First-principles data

## scission by aqueous OH⁻ of the Ge–N bond in a GeF3-NHGe(OH)3 cluster modeling the oxidized surface of germanium nitride, 3 extra explicit H2O, [etchant] = 1 M, associative pathway
PBE0-D3(BJ)/SMD//B3LYP-D4 results
remark: this method missed its lab check; in ωB97M-V/SMD it lies below a neighboring minimum, so is no barrier from that side
ΔG‡ of TS2 (2 H transfers) measured from the separated reactants at 25 °C: -46.6 kJ mol⁻¹
free-energy change at 25 °C on going from the isolated reactants to the third transition state (formation of the Ge-O bond): -71.2 kJ mol⁻¹

## aqueous W-O scission with Cl⁻ as the etching species (WO2(OH)-OWO2OH cluster for WO3), pathway with the entering group first bound to the metal, at 1 M etchant with 3 more explicit waters
LC-ωPBE-D3(BJ)/SMD//B3LYP-D4 results
remark: this method missed its lab check; no saddle was found, so a constrained structure stands in for it; includes the metal's uptake of water; the metal may hold too few waters; forms with a further bridge, which can be much lower, were left out
Gibbs energy at 25 °C of the second transition state, where the tungsten–oxygen bond breaks, referenced to infinitely separated reactants: -10.0 kJ mol⁻¹

## Si–P bond cleavage of the Si(OH)3–PH2 cluster (P-doped Si model) by OH⁻ in water, 3 extra explicit H2O, [etchant] = 1 M, associative pathway
r²SCAN-D4/SMD//B3LYP-D4 results
remark: this method missed its lab check; in ωB97M-V/SMD it lies below a neighboring minimum, so is no barrier from that side
Gibbs energy at 25 °C of the second transition state, where the silicon–phosphorus bond breaks, referenced to infinitely separated reactants: 9.0 kJ mol⁻¹

## H3PO4-assisted hydrolysis of the Ge–Ge bond in the germanium cluster model GeH(GeH3)2-GeH3 in aqueous solution, direct reaction in 1 M etchant without forming an adduct, 3 extra explicit solvent waters
ωB97M-V/SMD//B3LYP-D4 results
remark: this method missed its lab check; in ωB97M-V/SMD it lies below a neighboring minimum, so is no barrier from that side
G(TS2) − G(separated reactants) for H transfer at 25 °C: 162.1 kJ mol⁻¹

## the aqueous cleavage of the Si-Si bond of SiH2-Si on an edge of a ten-atom cage cut from silicon and capped with H, as on a (100) face (a cluster model of silicon) by HF2⁻ with NH4⁺, 3 further explicit waters, etchant at 1 mol/L, its parts already together, associative path
PBE0-D3(BJ)/SMD//B3LYP-D4 results
remark: this method missed its lab check; no saddle was found, so a constrained structure stands in for it
ΔG‡ of TS2 (Si–Si scission, 25 °C) measured from the separated reactants: 113.4 kJ mol⁻¹

## the aqueous cleavage of the Ge-O bond of Ge(OH)3-OGe(OH)3 (a cluster model of GeO2) by oxalic acid, 3 further explicit waters, etchant at 1 mol/L, associative path
ωB97M-V/C-PCM//B3LYP-D4 results
remark: this method missed its lab check; in ωB97M-V/SMD it lies below a neighboring minimum, so is no barrier from that side
G(TS2) − G(separated reactants) for H transfer at 25 °C: 35.8 kJ mol⁻¹

## Si–Ge bond scission in aqueous Si(OH)3-GeH3, a molecular model of SiGe, by H2O with the aid of NH3, 3 extra explicit H2O, [etchant] = 1 M, associative pathway
ωB97M-V/SMD//B3LYP-D4 results
remark: this method missed its lab check; in ωB97M-V/SMD it lies below a neighboring minimum, so is no barrier from that side
G(TS2) − G(separated reactants) for H transfer at 25 °C: 51.9 kJ mol⁻¹
ΔG(TS3, Si–Ge cleavage) vs. separated reactants at 25 °C: 40.4 kJ mol⁻¹

## the aqueous oxidation of the Si-C bond of SiF3-CH2SiH3 (a cluster model of SiC or SiCO) by H2O2, 3 further explicit waters, etchant at 1 mol/L, multistep oxidation
ωB97M-V/C-PCM//B3LYP-D4 results
remark: this method missed its lab check; probably too high, as this functional overestimates saddles with a long O-O bond
Gibbs energy of the second transition state relative to the separated reactants (Si-O forms, C-O forms, Si-C breaks, O-O breaks and H transfer, 25 °C): 137.8 kJ/mol

## SiH(SiH3)2-H + HO2⁻ reaction (aqueous Si-H oxidation, cluster model of Si), 2 extra explicit H2O, [etchant] = 1 M, multistep oxidation pathway
ωB97M-V/SMD//B3LYP-D4 results
remark: this method missed its lab check; probably too high, as this functional overestimates saddles with a long O-O bond
ΔG‡ of TS2 for H transfer with O–H formation, Si–H cleavage and O–O cleavage at 25 °C, measured from the separated reactants: 87.5 kJ mol⁻¹

## wet-chemical scission of the tin silicate model compound SnF3–OSi(OH)3 at its Sn–O linkage by HF combined with H3O⁺ in aqueous medium, 3 more waters included explicitly, 1 mol dm⁻³ etchant with its components already associated, metal first takes up the new ligand
LC-ωPBE-D3(BJ)/SMD//B3LYP-D4 results
remark: this method missed its lab check; in ωB97M-V/SMD it lies below a neighboring minimum, so is no barrier from that side; includes the metal's uptake of water; the metal may hold too few waters; forms with a further bridge, which can be much lower, were left out
G(TS2) − G(separated reactants) for H transfer at 25 °C: -94.7 kJ mol⁻¹

## Si–N bond cleavage in Si(NHSiH3)(NH2)2-NH2 (a silicon nitride cluster model) by OH⁻ with N(CH3)4⁺ in aqueous solution, 3 more waters included explicitly, 1 mol dm⁻³ etchant with its components already associated, proceeds associatively
PBE0-D3(BJ)/SMD//B3LYP-D4 results
remark: this method missed its lab check; in ωB97M-V/SMD it lies below a neighboring minimum, so is no barrier from that side
G(TS2) − G(separated reactants) for H transfer at 25 °C: 27.5 kJ mol⁻¹
ΔG(TS3, Si–N cleavage) vs. separated reactants at 25 °C: 22.4 kJ mol⁻¹

## cleavage of the Si–Ge bond by aqueous OH⁻ in the Si(OH)3-Ge(GeH3)3 cluster model of SiGe, 3 extra explicit H2O, [etchant] = 1 M, associative pathway
LC-ωPBE-D3(BJ)/SMD//B3LYP-D4 results
remark: this method missed its lab check; in ωB97M-V/SMD it lies below a neighboring minimum, so is no barrier from that side
Gibbs energy at 25 °C of the second transition state, where the silicon–germanium bond breaks, referenced to infinitely separated reactants: 17.3 kJ mol⁻¹